Computed values

r2SCAN predicts that lanthanum aluminum platinum germanide (La4AlPt3Ge4) [C2] has a density ρ of 8.667 g/cm³, a ⟨dNN⟩ of 2.736 Å, a lattice parameter a of 6.101 Å, a b-axis lattice constant of 15.01 Å, a c-axis lattice parameter of 6.104 Å and a β (conventional cell) of 90.82 °.

r2SCAN gives tungsten vanadium carbide (WVC2) [Pmm2] a lowest optical-branch frequency at the BZ center (negative for an imaginary mode) of 206.7 1/cm.

vdW-DF-C09 gives ScIr3Al2 [P4/mmm] a formation energy per atom of -1.0 eV per atom.

r²SCAN+SOC gives barium palladium zinc germanide (BaPdZn2Ge) [Imm2] (at 2 GPa) a density of electronic states g(E) within roughly 0.2 eV on either side of the Fermi level of 0.339 states/eV per atom.

r2SCAN predicts that Y2In [P63/mmc] (+1.2% uniaxial strain along [1-100]) has a mean transverse strain ε_trans of -0.439 %.

rev-vdW-DF2 gives LaYInZn [F-43m] a calculated bandgap energy of 0.0 eV.

HSE06 gives CsRbCu2BrCl3 [Cm] a calculated bandgap energy of 3.3 eV.

PET-MAD-S 1.6+D3(BJ) (machine-learned potential) gives InVO4 (indium vanadate) [Cmcm] (+1.5% biaxial strain in the (100) plane, other dimensions held) an E(ε) − E(0) of 3.084 meV atom⁻¹ and an average in-plane stress (tensile positive) of 2.416 GPa.